| crystal | space group | functional | formation energy from the elements [eV per atom] |
|---|---|---|---|
| cesium thallium neptunium chloride (Cs3Tl2NpCl9) | P-3m1 | r²SCAN+U | -1.94 |
| WIr2Pt4 | C2/m | r2SCAN | -0.18 |
| nickel iridium silicide (Ni6Ir2Si) | C2/m | r2SCAN | -0.14 |
| barium lead telluride (BaPb4Te5) | Immm | r²SCAN+rVV10 | -0.79 |